Simulation summary

Within r2SCAN+U, MnHfSnO6 (P4_2nm) (600 K) is found to have an upper cut-off frequency enclosing 50% of the integrated spectral thermal conductivity κ(ω) for 100 nm grains of 91 cm-1 and an upper cut-off frequency enclosing 90% of the integrated spectral thermal conductivity κ(ω) for 100 nm grains of 257 cm-1.

K5La4Si4O16F (I-4) (300 K) was studied in r2SCAN, where its upper cut-off frequency enclosing 50% of the integrated spectral thermal conductivity κ(ω) for 100 nm grains equals 53 cm-1 and its upper cut-off frequency enclosing 90% of the integrated spectral thermal conductivity κ(ω) for 100 nm grains equals 193 cm-1.

half-Heusler ScPdSb (600 K) was studied in r2SCAN, where its upper cut-off frequency enclosing 50% of the integrated spectral thermal conductivity κ(ω) for 100 nm grains equals 76 cm-1 and its upper cut-off frequency enclosing 90% of the integrated spectral thermal conductivity κ(ω) for 100 nm grains equals 139 cm-1.

Within r2SCAN+U, 6H-perovskite Ba3CoSb2O9 (300 K) is found to have an upper cut-off frequency enclosing 50% of the integrated spectral thermal conductivity κ(ω) for 100 nm grains of 81 cm-1 and an upper cut-off frequency enclosing 90% of the integrated spectral thermal conductivity κ(ω) for 100 nm grains of 344 cm-1.

caesium praseodymium sulfate (CsPr(SO4)2) (Pnna) (300 K) was studied in r2SCAN, where its upper cut-off frequency enclosing 50% of the integrated spectral thermal conductivity κ(ω) for 100 nm grains equals 44 cm-1 and its upper cut-off frequency enclosing 90% of the integrated spectral thermal conductivity κ(ω) for 100 nm grains equals 164 cm-1.

Within r2SCAN+rVV10, hexagonal lanthanum tribromide (P6_3/m) (600 K) is found to have an upper cut-off frequency enclosing 50% of the integrated spectral thermal conductivity κ(ω) for 100 nm grains of 46 cm-1 and an upper cut-off frequency enclosing 90% of the integrated spectral thermal conductivity κ(ω) for 100 nm grains of 119 cm-1.

NiGaAlO4 (Imma) (300 K) was studied in r2SCAN+U, where its upper cut-off frequency enclosing 50% of the integrated spectral thermal conductivity κ(ω) for 100 nm grains equals 132 cm-1 and its upper cut-off frequency enclosing 90% of the integrated spectral thermal conductivity κ(ω) for 100 nm grains equals 334 cm-1.

Cu2S (P43212) (at 300 K) was studied in r2SCAN, where its upper cut-off frequency enclosing 50% of the integrated spectral thermal conductivity κ(ω) for 100 nm grains equals 43 cm-1 and its upper cut-off frequency enclosing 90% of the integrated spectral thermal conductivity κ(ω) for 100 nm grains equals 115 cm-1.

Within r2SCAN+rVV10, Cs2Gd6N2Te7 (C2/m) (at 300 K) is found to have an upper cut-off frequency enclosing 50% of the integrated spectral thermal conductivity κ(ω) for 100 nm grains of 39 cm-1 and an upper cut-off frequency enclosing 90% of the integrated spectral thermal conductivity κ(ω) for 100 nm grains of 292 cm-1.

Within r2SCAN+rVV10, K2Sc2SnS6 (C2/m) (300 K) is found to have an upper cut-off frequency enclosing 50% of the integrated spectral thermal conductivity κ(ω) for 100 nm grains of 63 cm-1 and an upper cut-off frequency enclosing 90% of the integrated spectral thermal conductivity κ(ω) for 100 nm grains of 248 cm-1.

Ba4PdTi2O10 (Cmce) (600 K) was studied in r2SCAN, where its upper cut-off frequency enclosing 50% of the integrated spectral thermal conductivity κ(ω) for 100 nm grains equals 72 cm-1 and its upper cut-off frequency enclosing 90% of the integrated spectral thermal conductivity κ(ω) for 100 nm grains equals 463 cm-1.

Within r2SCAN+rVV10, Ba2AuAs (Fm-3m) (at 300 K) is found to have an upper cut-off frequency enclosing 50% of the integrated spectral thermal conductivity κ(ω) for 100 nm grains of 61 cm-1 and an upper cut-off frequency enclosing 90% of the integrated spectral thermal conductivity κ(ω) for 100 nm grains of 103 cm-1.

Within r2SCAN+U, denningite-type CuMnTe4O10 (300 K) is found to have an upper cut-off frequency enclosing 50% of the integrated spectral thermal conductivity κ(ω) for 100 nm grains of 44 cm-1 and an upper cut-off frequency enclosing 90% of the integrated spectral thermal conductivity κ(ω) for 100 nm grains of 244 cm-1.

Within r2SCAN, cerium(IV) orthosilicate (CeSiO4) (I4_1/amd) (600 K) is found to have an upper cut-off frequency enclosing 50% of the integrated spectral thermal conductivity κ(ω) for 100 nm grains of 90 cm-1 and an upper cut-off frequency enclosing 90% of the integrated spectral thermal conductivity κ(ω) for 100 nm grains of 324 cm-1.

CdCl2-type nickelous iodide (R-3m) (600 K) was studied in r2SCAN+U+rVV10, where its upper cut-off frequency enclosing 50% of the integrated spectral thermal conductivity κ(ω) for 100 nm grains equals 57 cm-1 and its upper cut-off frequency enclosing 90% of the integrated spectral thermal conductivity κ(ω) for 100 nm grains equals 94 cm-1.

Within r2SCAN+U, Mg5CoO6 (C2/m) (300 K) is found to have an upper cut-off frequency enclosing 50% of the integrated spectral thermal conductivity κ(ω) for 100 nm grains of 174 cm-1 and an upper cut-off frequency enclosing 90% of the integrated spectral thermal conductivity κ(ω) for 100 nm grains of 416 cm-1.